First-principles data

cubic BN (boron nitride) [F-43m, #216], chromium-for-boron substitution (Cr_B), q = +1, 2 unpaired spins by r2SCAN meta-GGA => chromium–nitrogen distance for the 4 closest nitrogen neighbors 1.77 Å, harmonic chromium–nitrogen stretch constant for the 4 closest nitrogen atoms 24.5 eV/Å²